Computed values

1. ZrSe [P63/mmc]: hybrid DFT (HSE06) near-Fermi-level density of states (DOS, window half-width ≈ 0.2 eV) 0.210 states/eV per atom, average band velocity magnitude at EF 6.018 10⁵ m/s